Sc$_{3}$Ni$_{7}$B$_{2}$ (P6$_{3}$/mmc)
functional: DFT (r2SCAN)
formation energy: -0.55 eV atom⁻¹

Li2Ag8Be5Ge4SiS20 (I-4)
functional: hybrid DFT (HSE06)
formation energy: -0.67 eV atom⁻¹

BSe (R3m)
functional: rev-vdW-DF2
formation energy: -0.14 eV atom⁻¹

YRhIn (P$\bar{6}$2m)
functional: DFT (r2SCAN)
formation energy: -0.83 eV atom⁻¹

CaNd3Ru4O12 (Pm)
functional: DFT (r2SCAN)
formation energy: -2.29 eV atom⁻¹

Ca2SnSeI4 (Cmcm)
functional: DFT (r2SCAN)
formation energy: -1.36 eV atom⁻¹

W$_{16}$C$_{16}$H (Fmm2), spin-unpolarized
functional: DFT (r2SCAN)
formation energy: -0.15 eV atom⁻¹

Sc3Co7Ni5 (Fm-3m)
functional: DFT (r2SCAN)
formation energy: -0.19 eV atom⁻¹

Sr$_{20}$Ag$_{17}$Au$_{16}$ (Cm)
functional: r2SCAN+rVV10
formation energy: -0.49 eV atom⁻¹

MgGa2SnN4 (Pmn21)
functional: DFT (r2SCAN)
formation energy: -0.55 eV atom⁻¹

Ge$_{3}$MoTe$_{3}$O$_{2}$F$_{16}$ (C2)
functional: r2SCAN+D4
formation energy: -2.26 eV atom⁻¹

Sr$_{3}$IrO$_{6}$ (P$\bar{3}$1c)
functional: DFT (r2SCAN)
formation energy: -2.27 eV atom⁻¹

zinc silicon nitride (P$\bar{4}$2c)
functional: hybrid DFT (HSE06)
formation energy: -0.81 eV atom⁻¹

NiFe$_{2}$AsTe$_{2}$ (P2$_{1}$/m)
functional: DFT (r2SCAN)
formation energy: -0.10 eV atom⁻¹

ordered Ta$_{1.25}$Nb$_{0.75}$C (P3m1)
functional: DFT (r2SCAN)
formation energy: -0.66 eV atom⁻¹

Ho$_{2}$Ni$_{2}$Pb (Cmmm)
functional: DFT (r2SCAN)
formation energy: -0.56 eV atom⁻¹